When tetragonal TiRhZn (P4mm) is calculated with DFT-PBEsol, the volume is 14 Å³ per atom.

We ran DFT-PBEsol on tetragonal LaNiSn (P4/nmm) and found that its resistivity times mean free path, ρλ (in the basal plane) is 12.56 10⁻¹⁶ Ω m², its resistivity times mean free path, ρλ (along c) is 19.52 10⁻¹⁶ Ω m² and its Poisson's ratio (Hill average) is 0.401.

We ran DFT (r2SCAN) on monoclinic ordered CsLiCdTe₁.₅Se₀.₅ (C2) and found that its volume is 33 Å³ per atom.

We ran WC on orthorhombic V₃C₄ (Immm) (at the lattice parameters of V₃B₄) and found that its density of states within about 0.2 eV of the Fermi level is 0.518 states/eV per atom.

We ran hybrid DFT (HSE06) on orthorhombic Au₆LiAg (Cmmm) (under uniaxial strain of -0.75% in the [010] direction) and found that its volume is 17 Å³ per atom.

When monoclinic PbSi₃C₃Sn (Pm) (biaxially strained by -1% in the (001) plane) is calculated with DFT (r2SCAN), the lowest optical phonon at the zone centre (negative if imaginary) is 72.21 cm⁻¹.

When stannite Cu₂ZnGeSe₄ is calculated with DFT-PBEsol (remark: without LO-TO splitting), the highest zone-center phonon is 260 cm⁻¹.

When tetragonal SrMgZnGa₂ (I4̄m2) (under an applied pressure of 2 GPa) is calculated with DFT (r2SCAN), the density of states within about 0.2 eV of the Fermi level is 0.384 states/eV per atom.

When rhombohedral Ag₃Au₃O₄ (R3̄m) is calculated with DFT (r2SCAN), the volume is 17 Å³ per atom.

When Cs6Au4BrCl (I4/mmm) is calculated with rMS-RPBEl, the formation energy is -0.8 eV per atom.

We ran rev-vdW-DF2 on tetragonal SrRhAl₄Si₂ (P4/mmm) and found that its density of states within about 0.2 eV of the Fermi level is 0.215 states/eV per atom.

When Au2Ag5 (C2/m) is calculated with DFT (r2SCAN), the mean distance from the Au site to its 12 nearest neighbours is 2.907 Å.

When monoclinic Mg₃Te₂S (Cc) is calculated with vdW-DF-cx, the volume is 30 Å³ per atom.

When Zr2Co2Ag (Immm) (-1.5% biaxial strain in the (001) plane) is calculated with AM05, the density of states within about 0.2 eV of the Fermi level is 0.936 states/eV per atom and the largest spin moment on one atom is 0.000 μB.

When tetragonal ordered In₀.₂Al₀.₈P (I4̄) is calculated with DFT (LDA), the elastic constant C13 is 64.42 GPa, the elastic constant C33 is 127.0 GPa, the elastic constant C44 is 59.76 GPa, the Poisson's ratio (Hill average) is 0.271, the Vickers hardness (empirical estimate) is 6.937 GPa and the longitudinal speed of sound in a polycrystal is 6.975 km/s.

When hexagonal LaScZn₄ (P6/mmm) is calculated with DFT (r2SCAN), the formation energy is -0.4 eV per atom.